compound; space group; case; theory; remark; spin density integrated over the atom's Voronoi cell [electrons]
ferroelectric orthorhombic hafnium oxide; -; Si–Al complex (Si_{Hf}–Al_{Hf}), charge 0, spin 1/2, about C1 symmetry, nucleus: Hf with 7 O at 2.05 to 2.41 Å, 2.41 Å from the atom with the most spin; PBEsol on HSE06 geometries; "a lower, rearranged state exists; the electron may be partly the host's own"; -0.005
4H-silicon carbide; P6_3mc, no. 186; Cl–Al complex (Cl_{C}–Al_{Si}), 4H polytype, charge -1, spin 1/2, on the hexagonal site of C and the quasi-cubic site of Si, about C1 symmetry, nucleus: Si with 4 C at 1.88 to 1.90 Å and 1 Si at 2.63 Å, 2.63 Å from the atom with the most spin; r2SCAN on HSE06 geometries; -; 0.056